stannum indium sulfide [R3m, No. 160] / r²SCAN+rVV10 / highest principal lattice thermal conductivity (LTC) at room temperature from an r2SCAN phonon BTE calculation: 3.63 W/(m·K)
actinium mononitride [P6_3mc, No. 186] / r²SCAN+rVV10 / highest principal lattice thermal conductivity (LTC) at room temperature from an r2SCAN phonon BTE calculation: 26.71 W/(m·K)
LS2 [Ccc2, No. 37] / r2SCAN / highest principal lattice thermal conductivity (LTC) at room temperature from an r2SCAN phonon BTE calculation: 11.13 W/(m·K)
terbium sesquitelluride [Fddd, No. 70] / r2SCAN / highest principal lattice thermal conductivity (LTC) at room temperature from an r2SCAN phonon BTE calculation: 2.30 W/(m·K)
Mg2Ge2As3P [C2] / r2SCAN / highest principal lattice thermal conductivity (LTC) at room temperature from an r2SCAN phonon BTE calculation: 15.42 W/(m·K)
Cd2GeS4 [I-42m, No. 121] / r2SCAN / highest principal lattice thermal conductivity (LTC) at room temperature from an r2SCAN phonon BTE calculation: 5.46 W/(m·K)
Bi2ClCuSe3 [P2_1/m, No. 11] / r²SCAN+rVV10 / highest principal lattice thermal conductivity (LTC) at room temperature from an r2SCAN phonon BTE calculation: 1.19 W/(m·K)
AgInTe3Zn [C222, No. 21], temperature: 300 / r2SCAN / highest principal lattice thermal conductivity (LTC) at room temperature from an r2SCAN phonon BTE calculation: 2.34 W/(m·K) / isotropic average of the lattice thermal conductivity tensor at room temperature without isotopic disorder (phonon Boltzmann equation, r2SCAN meta-GGA): 2.17 W/(m·K) / four-phonon (4ph) share of scattering among the phonons responsible for heat transport at room temperature from the Peierls–Boltzmann equation in r2SCAN: 23.9 % / MFP below which phonons contribute 50% of κ_lat at room temperature (r²SCAN, BTE): 84.2 nm / r2SCAN-BTE κ_l ∥ a at room temperature: 2.34 W/(m·K) / b-axis lattice thermal conductivity at room temperature from the Boltzmann transport equation with r2SCAN: 1.84 W/(m·K)
Ag2CdGeS4 [Pna21] / r2SCAN / highest principal lattice thermal conductivity (LTC) at room temperature from an r2SCAN phonon BTE calculation: 0.53 W/(m·K)
AgCdCuSiTe4 [I-4, No. 82] / r²SCAN+rVV10 / highest principal lattice thermal conductivity (LTC) at room temperature from an r2SCAN phonon BTE calculation: 2.06 W/(m·K)
Al8As7Sb [F-43m, No. 216] / r2SCAN / highest principal lattice thermal conductivity (LTC) at room temperature from an r2SCAN phonon BTE calculation: 57.05 W/(m·K) / r2SCAN isotope effect P = (κ_pure − κ_nat)/κ_nat on the lattice thermal conductivity at room temperature: 1.13 %
KO6Te2Y [Pnma, No. 62] / r2SCAN / highest principal lattice thermal conductivity (LTC) at room temperature from an r2SCAN phonon BTE calculation: 1.34 W/(m·K)
chalcopyrite MgP2Sn, temperature: 300 / r²SCAN+rVV10 / highest principal lattice thermal conductivity (LTC) at room temperature from an r2SCAN phonon BTE calculation: 20.40 W/(m·K) / isotropic average of the lattice thermal conductivity tensor at room temperature without isotopic disorder (phonon Boltzmann equation, r2SCAN meta-GGA): 19.78 W/(m·K) / four-phonon (4ph) share of scattering among the phonons responsible for heat transport at room temperature from the Peierls–Boltzmann equation in r2SCAN: 7.9 % / MFP below which phonons contribute 50% of κ_lat at room temperature (r²SCAN, BTE): 241.4 nm / r2SCAN-BTE κ_l ∥ a at room temperature: 17.92 W/(m·K) / b-axis lattice thermal conductivity at room temperature from the Boltzmann transport equation with r2SCAN: 17.92 W/(m·K)
Mn2O8V3 [P6_3mc, No. 186], temperature: 300 / r²SCAN+rVV10 (remark: without scattering by spins) / highest principal lattice thermal conductivity (LTC) at room temperature from an r2SCAN phonon BTE calculation: 5.94 W/(m·K) / isotropic average of the lattice thermal conductivity tensor at room temperature without isotopic disorder (phonon Boltzmann equation, r2SCAN meta-GGA): 5.63 W/(m·K) / r2SCAN-BTE κ_l ∥ a at room temperature: 5.94 W/(m·K) / b-axis lattice thermal conductivity at room temperature from the Boltzmann transport equation with r2SCAN: 5.94 W/(m·K) / lattice thermal conductivity along the c axis at room temperature (BTE, r2SCAN): 4.93 W/(m·K)
La2B4O9 [P-1] / r2SCAN / highest principal lattice thermal conductivity (LTC) at room temperature from an r2SCAN phonon BTE calculation: 6.72 W/(m·K)
HgMgSe2 [Pmn2_1, No. 31] / r²SCAN+rVV10 / highest principal lattice thermal conductivity (LTC) at room temperature from an r2SCAN phonon BTE calculation: 1.06 W/(m·K)
half-Heusler NiSbY / r²SCAN+rVV10 / highest principal lattice thermal conductivity (LTC) at room temperature from an r2SCAN phonon BTE calculation: 9.77 W/(m·K)
AlCu2GaS3Se [P1, No. 1] / r2SCAN / highest principal lattice thermal conductivity (LTC) at room temperature from an r2SCAN phonon BTE calculation: 7.66 W/(m·K)
LuO2Rb [R-3m, No. 166] / r2SCAN / highest principal lattice thermal conductivity (LTC) at room temperature from an r2SCAN phonon BTE calculation: 11.33 W/(m·K) / r2SCAN isotope effect P = (κ_pure − κ_nat)/κ_nat on the lattice thermal conductivity at room temperature: 0.84 %
Cd3HgS4 [P-43m, No. 215] / r²SCAN+rVV10 / highest principal lattice thermal conductivity (LTC) at room temperature from an r2SCAN phonon BTE calculation: 2.01 W/(m·K)
BeSe2Zn [I-42d, No. 122] / r2SCAN / highest principal lattice thermal conductivity (LTC) at room temperature from an r2SCAN phonon BTE calculation: 18.11 W/(m·K)
Ca6GeO8 [Fm-3m] / r2SCAN / highest principal lattice thermal conductivity (LTC) at room temperature from an r2SCAN phonon BTE calculation: 8.71 W/(m·K)
AlGa3N4 [Pm, No. 6] / r2SCAN / highest principal lattice thermal conductivity (LTC) at room temperature from an r2SCAN phonon BTE calculation: 164.62 W/(m·K)
Bi2O2Pb2S3 [C2/m, No. 12] / r²SCAN+rVV10 / highest principal lattice thermal conductivity (LTC) at room temperature from an r2SCAN phonon BTE calculation: 2.88 W/(m·K)